Calculated properties

NaRhSe2 (space group R-3m) | DFT (PBEsol) (remark: without LO-TO splitting) | highest zone-center phonon 240 cm⁻¹
HfS3Se3Zr2 (space group R3) | rVV10 (remark: without LO-TO splitting) | highest zone-center phonon 293 cm⁻¹